* orthorhombic NiPdPtFe (space group Pmmm, #47), +1.2% biaxial strain in the (010) plane: PBE volume 13.8 Å³/atom
* monoclinic LuYLa<sub>2</sub>O<sub>6</sub> (space group Pm, #6), +3% uniaxial strain along [100]: MACE-MPA-0 (machine-learned potential) volume 15.1 Å³/atom